Simulation summary

## tetragonal BiYO₂I₂ in P4mm, no. 99, atomically thin sheet, 1 layer
HSEsol results
remark: doubtful
electron affinity χ: 4.19 eV

## monoclinic RuTaTi₄ in C2/m, no. 12
GGA-PBEsol results
average volume per atom: 15.8 Å3/atom

## ScBi3S6 in P21/m, (010) surface, 7.7 Å film
HSEsol+SOC results
remark: doubtful: it includes the strain energy of another functional's geometry
surface formation energy: 0.35 J/m2

## trigonal AuCu₂Ca₆ in P3̄1m, no. 162
DFT-LDA results
N(E) within ~0.4 eV of E_F: 0.664 states/eV per atom

## ScLa₄, (110)-oriented film, about 8 Å thick ({100} on the underlying cubic axes), with Gd for the outermost La
HSE results
net spin moment: 4.54 μB per atom

## La3Rh18Ga2Si10 in C2, far pair
HISS results
N(E) within ~0.4 eV of E_F: 0.268 states/eV per atom

## monoclinic Zn₂Cu₄Ge₂SeS₃Te₄ in Cm, no. 8
GGA-PBEsol results
average volume per atom: 22.6 Å3/atom

## trigonal SnNb₆Se₈ in P3̄, no. 147
GGA-PBEsol results
remark: doubtful: the average over energy may be far from the value at the Fermi level itself, and can even change the other way
N(E) within ~0.4 eV of E_F: 0.393 states/eV per atom

## monoclinic Al₃In₃PAs₅ in Pm, no. 6, silicon replacing aluminum (next to 3 As and 1 P), 1 in 6
HSE results
calculated E_gap (HOMO-LUMO): 0.000 eV

## tetragonal NbTiC₂ (110) surface in P4/mmm, no. 123, 6.6 Å film
PET-MAD-S 1.6 (machine-learned potential) results
surface formation energy: 1.74 J/m2

## Ni7In3 in C2/m
GGA-PBEsol results
remark: without LO-TO splitting
maximum zone-center phonon frequency (no LO-TO splitting): 261 cm⁻¹

## tetragonal CuO (cupric oxide) in I4/m, no. 87, iron replacing copper, 1 in 16
r²SCAN results
remark: doubtful: the cells may be in different spin or electronic states, so their differences needn't come from the stated change
N(E) within ~0.4 eV of E_F: 0.278 states/eV per atom

## V3Mo3B4 in C2, Mn substituting for V (12-fold site), 1 in 9
r²SCAN results
remark: doubtful
substitution energy: 0.58 eV

## FrCuO2 in Cmcm, (100) surface, 11.0 Å film
GGA-PBEsol results
surface formation energy: 0.17 J/m2

## D024 Pt₃Ti
GGA-PBEsol results
N(E) within ~0.4 eV of E_F: 0.555 states/eV per atom

## monoclinic AlBrI₂ in Cm, no. 8, neutral native aluminum interstitial, 36-atom cell
r2SCAN+D3(BJ) results
net spin magnetization integrated over the cell: 1 μ_B
largest on-site spin moment: 0.203 μ_B

## NiSe (nickel selenide), (110)-oriented film, about 9 Å thick, with S for the outermost Se
HSE12s results
N(E) within ~0.2 eV of E_F: 0.630 states/eV per atom

## tetragonal AlRu₂Ti (110) surface in P4/mmm, no. 123, 6.4 Å film
GGA-PBEsol results
work function Φ: 4.72 eV

## trigonal MgH₆Cu₃O₆Cl₂ in P3̄m1, no. 164
HSE results
calculated E_gap (HOMO-LUMO): 3.803 eV
largest on-site spin moment: 0.766 μ_B

## Sr2PtPd3 in R-3m, Ni substituting for Pt, 1 in 4
r²SCAN results
N(E) within ~0.4 eV of E_F: 0.447 states/eV per atom

## cubic AgPdY₂ in Fm3̄m, no. 225, lead replacing silver, 25% Pb
v2-sregTM results
N(E) within ~0.4 eV of E_F: 0.751 states/eV per atom

## monoclinic CaWO₄ (calcium tungstate) in P2/c, no. 13, neutral vacancy on the tungsten sublattice, 24-atom cell
r²SCAN results
calculated largest gap near E_F: 3.486 eV
calculated E_gap (HOMO-LUMO): 3.486 eV

## Rb2MgMnF6 in Fm-3m, In substituting for Mg, 1 in 4
vdW-DF results
calculated largest gap near E_F: 0.729 eV
calculated E_gap (HOMO-LUMO): 0.337 eV

## tetragonal GaSc₂YC in P4/mmm, no. 123
optB86b-vdW results
N(E) within ~0.4 eV of E_F: 0.404 states/eV per atom